Calculated properties

rhombohedral Co3MgMnSc in R3m, No. 160 by r²SCAN → V/N 14.2 Å³ per atom